{"compound": "Sr3AlN3", "space_group": "P21/c", "system": "(100) surface", "method": "r2SCAN+rVV10", "ionization potential [eV]": 1.97}
{"compound": "Al8P6Te3(11-20) surface", "space_group": "P3m1", "method": "r2SCAN", "ionization potential [eV]": 4.98}
{"compound": "ZnBe2S3(100) surface", "space_group": "Cmc2_1", "method": "r2SCAN", "ionization potential [eV]": 6.87}
{"compound": "ZrO2", "space_group": "Pbcn", "system": "(010) surface", "method": "r2SCAN", "ionization potential [eV]": 7.32}
{"compound": "Rb2GeW3O12(100) surface", "space_group": "P4_332", "method": "r2SCAN", "ionization potential [eV]": 6.85}
{"compound": "Sr11As6O2(001) surface", "space_group": "P-4m2", "method": "r2SCAN", "ionization potential [eV]": 3.09}
{"compound": "Ag3NbS4(100) surface", "space_group": "P-43m", "method": "r2SCAN+rVV10", "ionization potential [eV]": 4.67}
{"compound": "Au2SiO3(001) surface", "space_group": "C2/c", "method": "r2SCAN", "ionization potential [eV]": 6.02}
{"compound": "Li4SrSb2(0001) surface", "space_group": "R-3m", "method": "r2SCAN+rVV10", "ionization potential [eV]": 3.43}
{"compound": "KSc(CO3)2(0001) surface", "space_group": "R-3", "method": "r2SCAN", "ionization potential [eV]": 4.78}
{"compound": "Sr4W3S7(100) surface", "space_group": "Fm-3m", "method": "r2SCAN", "ionization potential [eV]": 3.41}
{"compound": "NaBiS2 (sodium bismuth sulfide)", "space_group": "Fd-3m", "system": "(100) face", "method": "r2SCAN", "ionization potential [eV]": 5.00}
{"compound": "Ag3Sn2Si3P6(110) surface", "space_group": "I-43m", "method": "r2SCAN+rVV10", "ionization potential [eV]": 5.20}
{"compound": "Al2TiO5 (aluminum titanate)", "space_group": "C2/c", "system": "(10-1) face", "method": "r2SCAN", "ionization potential [eV]": 7.81}
{"compound": "Be3(PO4)2 (beryllium phosphate)", "space_group": "Fdd2", "system": "(010) face", "method": "r2SCAN", "ionization potential [eV]": 8.40}
{"compound": "InSe2(001) surface", "space_group": "C2/m", "method": "r2SCAN+rVV10", "ionization potential [eV]": 5.90}
{"compound": "Rb3LiHf11Te24(001) surface", "space_group": "P-1", "method": "r2SCAN+rVV10", "ionization potential [eV]": 5.07}
{"compound": "Ca2Ta2O7 (calcium pyrotantalate)", "space_group": "Fd-3m", "system": "(110) face", "method": "r2SCAN+rVV10", "ionization potential [eV]": 5.03}
{"compound": "In3Si4S3(0001) surface", "space_group": "P-3m1", "method": "r2SCAN+rVV10", "ionization potential [eV]": 5.85}
{"compound": "GeSi2O6(11-1) surface", "space_group": "C2/c", "method": "r2SCAN+rVV10", "ionization potential [eV]": 8.55}
{"compound": "Sc2GeO5(101) surface", "space_group": "Pnma", "method": "r2SCAN", "ionization potential [eV]": 6.73}
{"compound": "Sr2BN2F(210) surface", "space_group": "Pnma", "method": "r2SCAN", "ionization potential [eV]": 3.53}
{"compound": "Ga3Te2S", "space_group": "C2/m", "system": "(001) surface", "method": "r2SCAN+rVV10", "ionization potential [eV]": 5.32}
{"compound": "ZrSb2O7(110) surface", "space_group": "C2/c", "method": "r2SCAN", "ionization potential [eV]": 7.56}